Calculations on Hf-site Li (Li(Hf)) in monoclinic HfO₂ (space group P2₁/c) (charge state -3) with PBEsol (remark: rough, as an atom is too loosely held to be harmonic) yield a stretching force constant between Li and O (the nearest O) of 1.5 eV/Å², a stretching force constant between Li and O (the 2nd nearest O) of 0.4 eV/Å², a stretching force constant between Li and O (the 3rd nearest O) of -0.4 eV/Å², a stretching force constant between Li and O (the 4th nearest O) of -0.9 eV/Å², a stretching force constant between Li and O (the 5th nearest O) of -1.0 eV/Å² and a stretching force constant between Li and O (the 6th nearest O) of -0.9 eV/Å².